Computed values

tetragonal Ba₅SrZn₂ (space group I4/mmm, no. 139) by r²SCAN => density 3.899 g/cm3, mean nearest-neighbour distance 3.659 Å, unit cell dimension a 5.908 Å, lattice parameter c 22.08 Å, mean separation ⟨d⟩ between strontium and its 12 closest neighbors 4.503 Å, mean separation ⟨d⟩ between barium and its 12 closest neighbors 4.140 Å
rhombohedral Hf₂PdTe₆ (space group R-3, no. 148) by GGA-PBEsol => density 8.038 g/cm3, mean nearest-neighbour distance 2.770 Å, unit cell dimension a 6.598 Å, lattice parameter c 20.20 Å, mean separation ⟨d⟩ between palladium and its 6 closest neighbors 2.747 Å, mean separation ⟨d⟩ between hafnium and its 6 closest neighbors 2.848 Å
lime (CaO), +1% biaxial strain in the (110) plane by r²SCAN => density 3.300 g/cm3, mean nearest-neighbour distance 2.410 Å, shortest O nearest-neighbour distance 2.410 Å, maximum first-shell bond length around oxygen 2.429 Å, strain perpendicular to the (110) plane -0.544 %; vs observed: unstrained CaO (lime, cubic, Fm-3m): density 3.32 g/cm³
tetragonal NaNbO₃ (space group P4mm, no. 99) by HSE => density 4.398 g/cm3, mean nearest-neighbour distance 2.017 Å, unit cell dimension a 3.900 Å, lattice parameter c 4.068 Å, average of the 12 shortest interatomic distances from the Na site 2.818 Å; vs observed: NaNbO3 (orthorhombic, Pbcm): density 4.55 g/cm³
monoclinic AsBiSeTe₂ (space group P2/m, no. 10) by r²SCAN+D3(BJ) => density 6.840 g/cm3, mean nearest-neighbour distance 2.842 Å, unit cell dimension a 7.241 Å, lattice parameter b 4.126 Å, lattice parameter c 10.34 Å, β angle of the conventional unit cell 103.7 °
tetragonal RhTa (space group P4/mmm, no. 123) by r²SCAN => density 15.10 g/cm3, mean nearest-neighbour distance 2.782 Å, unit cell dimension a 2.856 Å, lattice parameter c 3.827 Å, average of the 12 shortest interatomic distances from the Ta site 2.807 Å
monoclinic O₈Sc₃Y (space group Cm, no. 8) by HSE => density 4.391 g/cm3, mean nearest-neighbour distance 1.892 Å, unit cell dimension a 12.86 Å, lattice parameter b 3.452 Å, lattice parameter c 6.609 Å, β angle of the conventional unit cell 114.9 °
cubic KNaSnSr (space group F-43m, no. 216) by r²SCAN => density 3.349 g/cm3, mean nearest-neighbour distance 3.510 Å, unit cell dimension a 8.105 Å, average of the 8 shortest interatomic distances from the Sr site 3.510 Å
orthorhombic Nb₃PtTa (space group Cmmm, no. 65) by r²SCAN => density 12.50 g/cm3, mean nearest-neighbour distance 2.778 Å, unit cell dimension a 4.387 Å, lattice parameter b 22.58 Å, lattice parameter c 3.513 Å, mean separation ⟨d⟩ between tantalum and its 14 closest neighbors 3.064 Å
hexagonal PbSn₂Te₃ (space group P6₃22, no. 182) by r²SCAN => density 6.769 g/cm3, mean nearest-neighbour distance 3.224 Å, unit cell dimension a 7.711 Å, lattice parameter c 7.884 Å, mean separation ⟨d⟩ between lead and its 6 closest neighbors 3.254 Å, mean separation ⟨d⟩ between tin and its 6 closest neighbors 3.232 Å
tetragonal AlNaS₂ (space group I-4m2, no. 119) by HSE => density 2.335 g/cm3, mean nearest-neighbour distance 2.471 Å, unit cell dimension a 3.570 Å, lattice parameter c 12.73 Å, average of the 16 shortest interatomic distances from the Na site 3.353 Å
cubic Au₃Mg₄PtSb₄ (space group P-43m, no. 215) by r²SCAN => density 8.608 g/cm3, mean nearest-neighbour distance 2.746 Å, unit cell dimension a 6.418 Å, mean separation ⟨d⟩ between platinum and its 8 closest neighbors 2.730 Å, mean separation ⟨d⟩ between gold and its 8 closest neighbors 2.795 Å